DFT (PBEsol) predicts that CaYCuZn (#216) has a calculated band gap of 0.00 eV.
DFT (LDA) predicts that CsNbO3 (R3m) has a static permittivity of 17.7.